DFT results

HSE06 predicts that Cl on the C site neighboring Sc on the Si site in 4H-SiC (4H polytype, charge +1, spin 1/2, on the quasi-cubic site of C and the quasi-cubic site of Si, about Cs symmetry, nucleus: Sc with 4 C at 2.06 to 2.36 Å and 1 Cl at 2.49 Å, part of the defect, 4.11 Å from the atom with the most spin) (remark: transition-metal guests' couplings missed their lab check) has an a_iso(⁴⁵Sc) of 0.12 MHz and an axial anisotropic part b of the scandium-45 hyperfine tensor (A∥ = a + 2b) of 0.50 MHz.

DD-PBE0 on HSE06 geometries gives N on the O site neighboring Sc on the Hf site in ferroelectric orthorhombic HfO2 (charge +1, spin 1/2, on the O site with 3 Hf at a mean 2.10 Å, about C1 symmetry, nucleus: Sc with 6 O at 1.99 to 2.27 Å and 1 N at 2.08 Å, part of the defect, 2.08 Å from the atom with the most spin) (remark: transition-metal guests' couplings missed their lab check; the electron may be partly the host's own) an a_iso(⁴⁵Sc) of -7.94 MHz and an axial anisotropic part b of the scandium-45 hyperfine tensor (A∥ = a + 2b) of 3.42 MHz.